formula	space group	case	functional	remark	result	experiment
wurtzite ZnO	P63mc	+0.75% shear strain between [11-20] and [1-100]	HSE06	-	calculated smallest direct gap 2.464 eV; hole mass (harmonic mean over directions) 0.721 m_e; energy relative to the unstrained cell 0.102 meV/atom; shear stress 0.351 GPa	unstrained ZnO (P63mc): band gap = 3.2 eV (bulk); unstrained ZnO (wurtzite, P63mc): hole mass = 0.59 m_e (single value)
HfSi4C5	R3m	-	MACE-MPA-0 (machine-learned potential)	-	volume 11.7 Å³ per atom	-
TiNiAl6	C2	-	HSE12s	-	calculated band gap 0.00 eV	-
Pt5NiPdSi2	I-4m2	-	PET-OMat-S (machine-learned potential)	-	bulk modulus 170 GPa	-
Ge2H6O2Se	Cmcm	-	r2SCAN+D3(BJ)-ATM	-	volume 13.8 Å³ per atom	-
BaSrGa2F10	Imm2	-	r2SCAN	doubtful	lattice constant a 4.980 Å; lattice constant b 14.98 Å; mean distance to the nearest neighbour 2.020 Å	-
ZrCrSi4C6	Pmm2	-	SCAN	-	density of states within about 0.4 eV of the Fermi level 0.138 states/eV per atom; spin polarisation near the Fermi level 61.52 %; largest spin moment on one atom 2.096 μB	-
Al3N2Sb	Immm	-	RPA@r2SCAN	-	formation energy -0.34 eV per atom	-
ZrWS3Se	Pm	under uniaxial strain of +1.5% in the [001] direction	GFN1-xTB (tight binding)	doubtful: it relaxed to a cell whose proportions differ from the given one's by over 8%	calculated band gap 0.00 eV	-
MoCo5	Cmmm	-3% biaxial strain in the (100) plane	r2SCAN	-	lattice constant a 3.649 Å; lattice constant b 10.61 Å; lattice constant c 3.427 Å; density 9.780 g/cm³; mean distance to the nearest neighbour 2.420 Å; shortest distance from Mo to its first shell of neighbours 2.503 Å	-
Co3Ir2Si5	C2/m	+1.6% [100] uniaxial strain, lateral dimensions fixed	r2SCAN	-	mean distance to the nearest neighbour 2.318 Å; shortest distance from Ir to its first shell of neighbours 2.389 Å; longest distance from Ir to its first shell of neighbours 2.852 Å	-
CHN5O3	Cc	-2.4% uniaxial strain along [001]	HSE06+D3	-	calculated smallest direct gap 4.867 eV	-
Ge4SSe6Te	P3m1	-	rVV10	-	formation energy -0.08 eV per atom	-
Co6TaSi4	P-6m2	-	PBEsol	-	density 8.620 g/cm³; mean distance to the nearest neighbour 2.261 Å; lattice constant a 6.422 Å; lattice constant c 3.489 Å; mean distance from the Ta site to its 12 nearest neighbours 2.806 Å	-
Ca3CoO	Pm-3m	spins parallel	PBEsol+SOC	-	calculated band gap 0.00 eV	-
ZrFeC2	P4/nmm	-	r2SCAN	doubtful: a missing or small moment may come from starting with too little spin, or none	formation energy -0.32 eV per atom	-
PtAl3	P63/mmc	-	HSE06	doubtful	density of states within about 0.2 eV of the Fermi level 0.289 states/eV per atom	-
SrCaPt6In4	P6/mmm	-	PBEsol	doubtful	density of states within about 0.4 eV of the Fermi level 0.280 states/eV per atom	-
ZrMo2Se4Te2	Cm	-	rVV10	-	volume 24.4 Å³ per atom	-
C8H16N2O8S2	P-1	under 4.5 GPa	HSE06+D3	-	calculated band gap 4.38 eV	-
Cr2Te2BrI	Pmm2	↑↓↑↓ spin stacking of (010) planes	HSE03	-	largest spin moment on one atom 3.411 μB	-
Au2CuSn4	R-3m	-	PBEsol	-	volume 22.3 Å³ per atom	-
AgTeS2	Pmn21	(010) plane strained biaxially by -1%	PBEsol	-	calculated band gap 0.00 eV	-
MoWSb3	Cm	-	SOGGA11	-	density of states within about 0.2 eV of the Fermi level 0.439 states/eV per atom	-